Co₆N₂TiV (Fm3̄m, #225) | DFT-LDA (remark: doubtful: it includes the strain energy of another functional's geometry) | ΔE_mix vs. Pm3̄m VCo₃N and Pm3̄m TiCo₃N: 0.205 meV/atom